Calculated properties

| compound | symmetry | functional | remark | energy of mixing from Cu3BiTe4 and Cu3SbTe4 in the I-42m structure [meV/atom] |
|---|---|---|---|---|
| BiCu$_{6}$SbTe$_{8}$ | Amm2 | AM05 | doubtful: it includes the strain energy of another functional's geometry | 0.568 |